DFT results

Task: estimate the r²SCAN result for Sc2C in R-3m.
Answer: bulk modulus 86 GPa

Task: estimate the r²SCAN result for orthorhombic TcN in Imm2, orthorhombic.
Answer: bulk modulus 289 GPa

Task: estimate the r²SCAN+rVV10 result for orthorhombic Sm2BaTe4 in Pnma, orthorhombic.
Answer: bulk modulus 41 GPa

Task: estimate the r²SCAN+rVV10 result for trigonal Cs2ZrP2O8 in P-3m1, trigonal.
Answer: bulk modulus 59 GPa